We ran rev-vdW-DF2 on rhombohedral Pd4Rh(10-11) (space group R-3m) (4.7 Å film) and found that its vacuum work function is 5.21 eV.
We ran HSE06 on tetragonal Ir2LaMg4 (space group P4_2/mnm) (remark: doubtful: it includes the strain energy of another functional's geometry) and found that its ΔEf is -0.47 eV/atom.
We ran HSE06 on monoclinic Hf2Se3(010) (space group P2_1/m) (7.3 Å film) and found that its calculated Eg is 0.00 eV.
We ran HSE06 on the As_Ge defect (next to 2 Ge and 2 Sn) in tetragonal ordered Sn0.5Ge0.5 (space group P-4m2) (1 in 16) and found that its D(E) averaged from about 0.4 eV below to about 0.4 eV above EF is 0.111 states/eV per atom.
When MnCo2Ga3 (space group P4/mmm) is calculated with PET-OMat-S (machine-learned potential), the c44 is 90.54 GPa, the Poisson's ratio from the Hill-averaged bulk and shear moduli is 0.300, the polycrystalline longitudinal sound velocity is 5.218 km s⁻¹, the transverse elastic wave velocity in the polycrystal is 2.788 km s⁻¹ and the Debye temperature from elastic wave velocities is 399.8 K.
We ran GGA-PBEsol on the Ta_Ag defect in chalcopyrite silver selenogallate (1 in 10) and found that its calculated largest gap near EF is 0.244 eV and its calculated E_gap (HOMO-LUMO) is 0.000 eV. As measured, undoped AgGaSe2 (chalcopyrite, I-42d) has a band gap of 1.83 eV (300 K).
We ran HSE12s on the neutral W_Ru defect in orthorhombic Co5NbRuW (space group Pmm2) (32-atom cell) and found that its D(E) averaged from about 0.4 eV below to about 0.4 eV above EF is 0.370 states/eV per atom.
We ran PET-OMAD-S (machine-learned potential) on Pd6AgZn2 (space group Fmmm) and found that its incompressibility is 169 GPa.
When the neutral v_As defect (next to 3 Ga and 1 In) in monoclinic As2Ga3In3Sb4 (space group Cm) (36-atom cell, from the pure elements) is calculated with LDA (remark: doubtful: it includes the strain energy of another functional's geometry), the ΔEf is 2.63 eV.
We ran HSE06 on L10 AuCu(101) (11.1 Å film) (remark: doubtful: it includes the strain energy of another functional's geometry) and found that its surface energy is 1.01 J/m2.
We ran PET-OMat-S (machine-learned potential) on rhombohedral ordered ScSe0.5S0.5(11-20) (space group R3m) (10.9 Å film) and found that its surface energy is 1.00 J/m2.
We ran PBEsol+D3 on rhombohedral As2Au3K3 (space group R-3m) and found that its calculated Eg is 0.64 eV.
When tetragonal AlAuTe2 (space group I-42d) is calculated with N12, the c44 is 28.19 GPa, the Poisson's ratio from the Hill-averaged bulk and shear moduli is 0.329, the polycrystalline longitudinal sound velocity is 3.483 km s⁻¹, the transverse elastic wave velocity in the polycrystal is 1.757 km s⁻¹ and the Debye temperature from elastic wave velocities is 189.9 K.
We ran MS-B86bl on hexagonal SnTiZr (space group P-62m) and found that its ΔEf is -0.53 eV/atom.
When rhombohedral HfMgSc2 (space group R-3m) is calculated with r2SCAN+SOC, the ΔEf is 0.01 eV/atom.
We ran vdW-DF3-opt2 on tetragonal Au2CaSi2(100) (space group I4/mmm) (12.9 Å film) and found that its D(E) averaged from about 0.2 eV below to about 0.2 eV above EF is 0.397 states/eV per atom.